r2SCAN+D3(BJ)-ATM gives a neutral H interstitial in CaF2 (space group Fm-3m) (24-atom cell) a net magnetic moment of the simulation cell (spin only) of 1 μB and a maximum spin magnetic moment on a single atom of 0.736 μB.
DFT (PBE) gives a neutral Si vacancy in SiC (space group Imm2) (under +2.25% of biaxial strain in the (110) plane, 32-atom cell) a net magnetic moment of the simulation cell (spin only) of 2 μB.